InAlSe3 (Cmc21, orthorhombic), T = 300 K; r2SCAN+rVV10; frequency at which the normalised accumulated lattice thermal conductivity reaches 50% 29 1/cm; frequency at which the normalised accumulated lattice thermal conductivity reaches 90% 101 1/cm
NaH2AsO4·H2O (P21/m); r2SCAN+rVV10; constant-volume specific heat capacity at 298 K 0.842 J/g·K
AgCu2SbSe4 (I-42m), electrons; r2SCAN + SOC (remark: The undoped crystal's own electrons and holes change the coefficient by 10 μV/K or more up to 10²⁰ per cm³ at 300 K, up to 10²⁰ at 600 K and up to 10²¹ at 900 K, and the second set's often at heavier doping and lower temperature too. Those values, of which some even have their sign reversed, hang on the overlap, and on giving electrons and holes the same relaxation time. r2SCAN can close a real gap); thermoelectric power (TEP) at 600 K with doping of 1e+18 per cubic centimetre 9 uV/K; thermoelectric power (TEP) at 600 K with doping of 1e+19 per cubic centimetre 1 uV/K; thermoelectric power (TEP) at 600 K with doping of 1e+20 per cubic centimetre -57 uV/K; thermoelectric power (TEP) at 600 K with doping of 1e+21 per cubic centimetre -66 uV/K
LaAg2BiO2Se2 (P4mm, tetragonal); r²SCAN; V/N 20 Å³/atom
Cs3CdH5 (I4/mcm, tetragonal), conduction electrons; r2SCAN + SOC; thermoelectric power (TEP) at 600 K with doping of 1e+18 per cubic centimetre -659 uV/K; thermoelectric power (TEP) at 600 K with doping of 1e+19 per cubic centimetre -461 uV/K; thermoelectric power (TEP) at 600 K with doping of 1e+20 per cubic centimetre -266 uV/K; thermoelectric power (TEP) at 600 K with doping of 1e+21 per cubic centimetre -97 uV/K
ordered Mg0.5Cd0.5S (Cm, monoclinic), holes; HSE06 + SOC; peak τ-scaled power factor σS²/τ at room temperature 15 ×10¹⁰ W/(m K² s); peak τ-scaled power factor σS²/τ at 600 K 38 ×10¹⁰ W/(m K² s); peak τ-scaled power factor σS²/τ at 900 K 59 ×10¹⁰ W/(m K² s)
ordered YAs0.8P0.2 (I4/m, tetragonal); r²SCAN; plasma frequency along the a axis 1.7 eV; ħω_p,c 1.7 eV
MgCuAs (P4/nmm, tetragonal); r²SCAN; square root of the c-axis mean-square displacement (MSD) of Mg at 298 K 0.100 Å; root mean square atomic displacement (Mg, ⊥ c, 298 K) 0.114 Å; square root of the c-axis mean-square displacement (MSD) of Cu at 298 K 0.115 Å; root mean square atomic displacement (Cu, ⊥ c, 298 K) 0.133 Å; square root of the c-axis mean-square displacement (MSD) of As at 298 K 0.089 Å; root mean square atomic displacement (As, ⊥ c, 298 K) 0.093 Å